* β-Na2CuP2O7: r2SCAN mean force-constant self-term for Na 58 N/m, mean force-constant self-term for Cu 231 N/m, mean force-constant self-term for P 1016 N/m, mean force-constant self-term for O 360 N/m
* RhAsO4 (space group I41md), holes: r2SCAN + SOC (remark: The undoped crystal's own electrons and holes change the coefficient by 10 μV/K or more up to 10¹⁹ per cm³ at 300 K, up to 10²⁰ at 600 K and up to 10²¹ at 900 K, and the second set's often at heavier doping and lower temperature too. Those values, of which some even have their sign reversed, hang on the gap, and on giving electrons and holes the same relaxation time. r2SCAN usually makes a gap too narrow. HSE06 gives these bands a gap of 1.50 eV) thermopower at 300 K for a doping level of 1e+18 cm⁻³ 189 μV/K, thermopower at 300 K for a doping level of 1e+19 cm⁻³ 468 μV/K, thermopower at 300 K for a doping level of 1e+20 cm⁻³ 285 μV/K, thermopower at 300 K for a doping level of 1e+21 cm⁻³ 126 μV/K